According to r2SCANh, Ag40GeSi7O32 in Cm has a calculated SOC-corrected band gap of 1.55 eV, a crystal density of 7.45 g/cm^3 and a formation energy with respect to competing phases of 2 meV/atom.